[DFT-r2SCAN] In3SeS [P2/m]: mean distance from Se to its 6 nearest neighbours = 2.958 Å, mean distance from S to its 6 nearest neighbours = 2.915 Å
[DD-RSH-CAM] TaNaOCl4 [C2], (100) in-plane biaxial strain of -0.8%: calculated smallest direct gap = 5.257 eV
[DFT-r2SCAN] LaRu2GeSi [I4mm]: volume = 18 Å³ per atom
[DFT-PBEsol] GaInS2 [R-3m]: bulk modulus = 60 GPa
[DFT-HSE06] Al2InN3 [Imm2], ε_biax = +3.6% in the (001) plane, all other strains zero: calculated band gap = 2.6 eV
[DFT-HSE06] IrAuO2 [P63/mmc]: energy of formation = -0.4 eV per atom
[DFT-HSE06] PbSn2Si5 [P-42m], [001] axis strained uniaxially by -1.5%: lowest optical phonon at the zone centre (negative if imaginary) = 60.51 cm⁻¹
[r2SCAN+D4] Au3AsTe4 [I-42m]: volume = 30 Å³ per atom
[BEEF-vdW] VTe2 [P63mc]: density of states within about 0.2 eV of the Fermi level = 0.844 states/eV per atom, spin polarisation near the Fermi level = 72.44 %, largest spin moment on one atom = 1.345 μB
[PET-MAD-S 1.6 (machine-learned potential)] SnPdF6 [R-3], (0001) in-plane biaxial strain of +1.5%: lowest optical phonon at the zone centre (negative if imaginary) = -67.95 cm⁻¹
[DFT-r2SCAN] Co3Al2Ge2 [Immm], -1% biaxial strain in the (100) plane: density of states within about 0.2 eV of the Fermi level = 0.420 states/eV per atom, energy relative to the unstrained cell = 2.446 meV/atom, mean in-plane stress, positive in tension = -3.019 GPa
[DFT-HSE06] In3Hf [Fmmm]: volume = 22 Å³ per atom
[vdW-DF3-opt1] Ga4S4TeSe [Imm2]: calculated band gap = 1.9 eV
[DFT-HSE06] AlGaCdSSe3 [P1]: energy of formation = -0.9 eV per atom
[SCAN] K6Fr2Te3Se [Fmm2]: mean electron mass = 0.31 electron masses
[DFT-PBEsol] Mg2Pt2La [P4/mmm]: density of states within about 0.2 eV of the Fermi level = 0.517 states/eV per atom, Drude plasma energy (mean over directions) = 4.537 eV, Drude plasma energy (in the basal plane) = 4.806 eV, Drude plasma energy (along c) = 3.945 eV, resistivity times mean free path, ρλ (mean over directions) = 13.97 10⁻¹⁶ Ω m², resistivity times mean free path, ρλ (in the basal plane) = 12.55 10⁻¹⁶ Ω m²
[PET-MAD-S 1.6 (machine-learned potential)] Sc2S2Se [Immm]: lowest optical phonon at the zone centre (negative if imaginary) = 70.63 cm⁻¹
[DFT-r2SCAN] ordered Mg0.5Cd0.5Se [Pmc21]: volume = 28 Å³ per atom
[HSEsol] Mg2PtRhCu4 [I4/mmm]: lowest optical phonon at the zone centre (negative if imaginary) = 84.00 cm⁻¹
[rSCAN] GaNiTa [F-43m]: calculated band gap = 0.5 eV
[DFT-PBEsol] AgBiOSe [P4/nmm] (remark: doubtful): mean electronic relative permittivity = 13.83, long-wavelength refractive index (mean over directions) = 3.719
[DFT-r2SCAN] ScTiCu4SiAl [P4/mmm]: volume = 14 Å³ per atom
[MS1] AlGa3Sb2P2 [Cmm2] (remark: doubtful): mean electron mass = 0.17 electron masses
[DFT-r2SCAN] K2BaO2 [P-3m1]: calculated band gap = 2.8 eV